Computed values

Ta3N2 (R-3c, rhombohedral)
functional: r²SCAN
average volume per atom: 12.3 A^3/atom

MgAl2GeAs4 (Pmn21, orthorhombic)
functional: r2SCAN+rVV10
average volume per atom: 23.6 A^3/atom